1. monoclinic HfO2 (space group P21/c), Mg on Hf's site next to Sn on Hf's site, charge 0, atom: O with 1 O at 1.49 Å, 1 Mg at 2.06 Å and 1 Hf at 2.20 Å, 2.1 Å from the defect: PBEsol ΔSCF on r2SCAN geometries (remark: such values missed their lab check; less sure, as charge may have moved towards the hole) oxygen 1s core-electron binding energy minus its value at the same site in the defect-free lattice 1.95 eV, O 1s BE shift referenced to the mean over O sites in the pristine host 1.71 eV